DFT results

| Crystal | Symmetry | Case | Method | Remark | Result |
|---|---|---|---|---|---|
| Co₂NiAl | P4/mmm, No. 123 | - | PBEsol+DMFT | - | largest local d moment surviving at long times in the paramagnet 0.833 μ_B; maximum short-time (τ = 0) d-shell moment 1.581 μ_B; quasiparticle mass renormalisation 2.285 |
| Fe₂MnPd | Cmmm, No. 65 | - | PBEsol+DMFT | not the ground state | largest local d moment surviving at long times in the paramagnet 3.197 μ_B; maximum short-time (τ = 0) d-shell moment 3.454 μ_B |
| LiRh2Al | Fm-3m | - | PBEsol+DMFT | - | largest local d moment surviving at long times in the paramagnet 0.059 μ_B; maximum short-time (τ = 0) d-shell moment 1.110 μ_B; quasiparticle mass renormalisation 1.122 |
| Hf₄Zr₂TiCrN₄ | Imm2, No. 44 | - | PBEsol+DMFT | - | largest local d moment surviving at long times in the paramagnet 1.733 μ_B; maximum short-time (τ = 0) d-shell moment 2.682 μ_B; quasiparticle mass renormalisation 1.767 |
| Co₃InN | Pm-3m, No. 221 | - | PBEsol+DMFT | - | largest local d moment surviving at long times in the paramagnet 0.554 μ_B; maximum short-time (τ = 0) d-shell moment 1.496 μ_B; quasiparticle mass renormalisation 2.161 |
| L12 CoPt₃ | - | +3.6% shear deformation between [110] and [001] | PBEsol+DMFT | - | largest local d moment surviving at long times in the paramagnet 1.747 μ_B; maximum short-time (τ = 0) d-shell moment 1.985 μ_B; quasiparticle mass renormalisation 3.654 |
| MnFeIr₆Al₄ | C2/m, No. 12 | - | PBEsol+DMFT | - | largest local d moment surviving at long times in the paramagnet 3.749 μ_B; maximum short-time (τ = 0) d-shell moment 3.884 μ_B |
| L12 PtNi3 | Pm-3m | - | PBEsol+DMFT | - | largest local d moment surviving at long times in the paramagnet 0.324 μ_B; maximum short-time (τ = 0) d-shell moment 1.056 μ_B; quasiparticle mass renormalisation 1.996 |
| MoAl | P4/nmm, No. 129 | - | PBEsol+DMFT | - | largest local d moment surviving at long times in the paramagnet 0.070 μ_B; maximum short-time (τ = 0) d-shell moment 1.739 μ_B; quasiparticle mass renormalisation 1.082 |
| NiAu | R-3m | - | PBEsol+DMFT | - | largest local d moment surviving at long times in the paramagnet 0.493 μ_B; maximum short-time (τ = 0) d-shell moment 1.022 μ_B; quasiparticle mass renormalisation 3.478 |
| Ba₂TiTaO₆ | P4/mmm, No. 123 | - | PBEsol+DMFT | - | largest local d moment surviving at long times in the paramagnet 0.283 μ_B; maximum short-time (τ = 0) d-shell moment 1.289 μ_B; quasiparticle mass renormalisation 1.387 |
| MnGeN₂ | P6₃/mmc, No. 194 | - | PBEsol+DMFT | - | largest local d moment surviving at long times in the paramagnet 2.690 μ_B; maximum short-time (τ = 0) d-shell moment 2.998 μ_B |
| B2 RuAl | Pm-3m | - | PBEsol+DMFT | - | largest local d moment surviving at long times in the paramagnet 0.129 μ_B; maximum short-time (τ = 0) d-shell moment 1.407 μ_B; quasiparticle mass renormalisation 1.205 |
| FeIr₃ | P2/m, No. 10 | - | PBEsol+DMFT | - | largest local d moment surviving at long times in the paramagnet 1.682 μ_B; maximum short-time (τ = 0) d-shell moment 2.381 μ_B; quasiparticle mass renormalisation 2.170 |
| CaNiPt₂Al₂ | Cmmm, No. 65 | - | PBEsol+DMFT | - | largest local d moment surviving at long times in the paramagnet 0.021 μ_B; maximum short-time (τ = 0) d-shell moment 0.948 μ_B; quasiparticle mass renormalisation 1.072 |
| FeGeO₃ | Pmma, No. 51 | lattice parameters set to CuGeO₃ values | PBEsol+DMFT | - | largest local d moment surviving at long times in the paramagnet 3.842 μ_B; maximum short-time (τ = 0) d-shell moment 3.863 μ_B |